Calculated properties

Compound & Space group & Case & Functional & Remark & Result \\
\hline
NiCo2FeMn & No. 42 & - & SevenNet-0 (machine-learned potential) & doubtful: it relaxed to a cell whose proportions differ from the given one's by over 8% & V/N 11 Å^3/atom \\
Co6Hf4CdMg3 & No. 6 & - & vdW-DF2 & - & V/N 17 Å^3/atom \\
kesterite-type CZTSe & - & sheared by +4.5% between the [100] and [001] axes & r²SCAN & - & strain-induced change in total energy 5.487 meV/atom; shear stress τ 1.680 GPa \\
CdSrO2 & No. 123 & - & r²SCAN & - & volumetric mass density 6.341 g cm⁻³; average distance from each atom to its closest neighbor 2.464 Å; lattice parameter a 3.511 Å; lattice parameter c 4.929 Å; average Sr-site bond length (6 nearest neighbors) 2.477 Å \\